* germanium, In_Ge–N_Ge complex, at the measured lattice, charge -1, spin 1/2, about C3v symmetry, nucleus: Ge with 4 Ge at 2.45 to 2.47 Å, 6.36 Å from the atom with the most spin, mean of 6 alike: HSE06 (remark: the cell is far too small for this state; sensitive to the k-mesh; the isotropic part lacks core polarization) smallest-magnitude principal value of the ⁷³Ge hyperfine tensor -17.2 MHz, ⁷³Ge principal hyperfine coupling constant of intermediate magnitude -17.5 MHz, largest-magnitude principal value of the ⁷³Ge hyperfine tensor -18.6 MHz
* hexagonal lanthanum oxide (P-3m1), Ge_La–H_i complex, charge +1, spin 1/2, about Cs symmetry, nucleus: Ge with 4 O at 1.86 to 1.93 Å, part of the defect and with the most spin: HSE06 (remark: this charge is never the stable one; the isotropic part lacks core polarization) smallest-magnitude principal value of the ⁷³Ge hyperfine tensor -569 MHz, ⁷³Ge principal hyperfine coupling constant of intermediate magnitude -569 MHz, largest-magnitude principal value of the ⁷³Ge hyperfine tensor -607 MHz